First-principles data

Hf2TiVO8 [P-1] was studied in DFT-PBEsol, where its net magnetic moment equals 0.08 μB per atom.

Within DFT-PBEsol, a (110)-oriented film of CoSi2 (about 9 Å thick, with Ti for the outermost Si) is found to have a net magnetic moment of 0.03 μB per atom.

Within DFT-PBEsol, a (11-20)-oriented film of VSe (about 7 Å thick, with S for the outermost Se) is found to have a net magnetic moment of 1.04 μB per atom.

Within DFT-PBEsol, a (111)-oriented film of Ru (about 11 Å thick, with Co for the outermost Ru) is found to have a net magnetic moment of 0.70 μB per atom.

Within DFT-PBE, fcc Co is found to have a net magnetic moment of 1.63 μB per atom. Experiment gives it a saturation moment per atom of 1.7 μB (fcc, bulk phase value).

Within DFT (LDA), Co2B [I4/mcm] is found to have a net magnetic moment of 0.52 μB per atom. In experiments on it, the saturation moment per atom is 0.507 μB (printed per 3d atom).

The (010) surface of FeNiF4 [No. 65] (6.7 Å film) was studied in DFT-PBEsol, where its net magnetic moment equals 1.00 μB per atom.

Within DFT-PBE, the (001) surface of B31 MnP (11.7 Å film) is found to have a net magnetic moment of 0.85 μB per atom.

Within DFT-r2SCAN, the (001) surface of HfVO4 [P21] (5.0 Å film) is found to have a net magnetic moment of 0.17 μB per atom.

Within DFT-PBEsol, Fe8SeSTe6 [Amm2] is found to have a net magnetic moment of 0.91 μB per atom.

The (010) surface of WMn2B4 [No. 71] (6.2 Å film) was studied in DFT-r2SCAN, where its net magnetic moment equals 0.71 μB per atom.

Within DFT-PBEsol, the (001) surface of MnS [No. 225] (7.4 Å film) (remark: not the ground state) is found to have a net magnetic moment of 2.27 μB per atom.

A (001)-oriented film of RhCo2 (about 12 Å thick ({110} on the underlying cubic axes), with Pt for the outermost Co) was studied in DFT-PBE, where its net magnetic moment equals 0.98 μB per atom.

BaCoNiAs2 [No. 119] was studied in DFT-PBE, where its net magnetic moment equals 0.26 μB per atom.

Within DFT-PBEsol, Ni is found to have a net magnetic moment of 0.61 μB per atom. When Ni (Fm-3m) is measured, the saturation moment per atom is 0.616 μB (near 0 K).

A (001)-oriented film of Ag (about 10 Å thick, with Fe for the outermost Ag) was studied in DFT-PBEsol, where its net magnetic moment equals 1.22 μB per atom.